Crystal	Space group	Theory	Remark	Adsorption energy of S by HSE06+D4 [eV]
monoclinic SnCu2SeS2 (010) surface	Cc	the study of adsorption in HSE06+D4 (starting from r2SCAN's structures)	at this coverage	0.75
hexagonal SnCu3 (10-10) surface	P6_3/mmc	the study of adsorption in HSE06+D4 (starting from r2SCAN's structures)	-	-1.17